compound & case & functional & remark & result \\
\hline
bare Al(111) surface & surface Al atom (bonded to 6 Al, and to N of the adsorbate; 0.6 Å above the adsorbate-free surface's top heavy atom; one of 2 alike) beside intact adsorbed Hf(NEtMe)4, coverage 0.69 per nm² & PBEsol ΔSCF on r2SCAN+rVV10 geometries & its lab check passed, but had no case like this & Al 2p3/2 binding energy (referenced to the Fermi level, calibrated to one measured line) 73.01 eV; binding energy offset of the aluminum 2p3/2 photoemission peak from the substrate's own peak 0.36 eV \\
α-cristobalite SiO2(101) with 4.9 Q³ silanols/nm² & Al atom (in CH3AlClO3; bonded to C and Cl, and to 2 O of the surface) of the adsorbed product of the step O-AlMeCl* + O3 → O-AlCl(CH2-OOOH)* (earlier: AlMe2Cl monomer binds at O-H and loses Me as CH4), coverage 0.61 per nm² & HSE06 ΔSCF on r2SCAN+rVV10 geometries & its lab check passed, but had no case like this; its calibration, in a metal, may not carry over; the product may have lower forms & Al 2p3/2 BE (vs. E_vac of the adsorbate-free surface, one-point calibration to experiment) 80.21 eV \\